{"formula": "BaCu2Si", "sg": "P63/mmc", "xc": "r2SCAN", "formation energy [eV atom⁻¹]": -0.29}
{"formula": "Mn5O8", "sg": "C2/m", "xc": "r2SCAN", "net magnetic moment μ [μ_B/atom]": 0.00}
{"formula": "AgMg2AlTe4", "sg": "I-42m", "xc": "r2SCAN with spin-orbit coupling", "energy separation between the valence-band maximum and the split-off band in r2SCAN [eV]": 0.659, "r²SCAN spin-splitting energy ΔE at the VBM [meV]": 15, "linear spin-splitting coefficient at the valence band maximum (r2SCAN) [eV Å]": 0.26, "proportion of Rashba-type spin texture at the VB edge calculated with r²SCAN [%]": 0.00, "fraction of the valence-band-edge spin texture along a single axis (r2SCAN) [%]": 50}
{"formula": "InCrO3", "sg": "R-3", "xc": "HSE06", "calculated VBM–CBM gap [eV]": 3.76}